Ta2Al4C5 (#166), (0001) surface by r²SCAN → work function 3.67 eV
Ti2Ta2NbC5 (#12), (010) surface by r²SCAN → work function 3.57 eV
dititanium trisulfide (Ti2S3) (#12), (131) surface by r²SCAN → work function 4.50 eV
YNiBC (P4/nmm), (110) surface, no spin by GGA-PBEsol → work function 3.66 eV
BaPd2InSn (#129), (112) surface by r²SCAN → work function 3.42 eV
Cu2SnSeS2 (#36), (310) surface by r2SCAN+rVV10 → work function 5.26 eV
LiPdH3 (#221), (110) surface by r²SCAN → work function 4.43 eV
Fe5B6 (#65), (111) surface by r²SCAN → work function 5.01 eV